compound & system & theory & remark & mean d_N-Hf at the adsorbate-surface interface [angstrom] & mean d_C-Hf at the adsorbate-surface interface [angstrom] & average Bader charge on each molecule's largest adsorbed fragment [e] & change in the surface-normal dipole moment per cell compared with the uninhibited surface, positive if its positive end is on the vacuum side [e Å] \\
\hline
a-HfO$_{2}$ with an OH site density of 6.7 sites/nm² & full inhibitor layer of p-toluidine (bound by toluidine + OH* → C7H8N* + H2O), 1.19 nm² cell, 4.2 molecules per nm² & r2SCAN+rVV10 & one patch of a glass that a learned potential made; the full layer is unfavourable at 200 °C and 100 Pa & 2.26 & 2.74 & -0.65 & -0.02 \\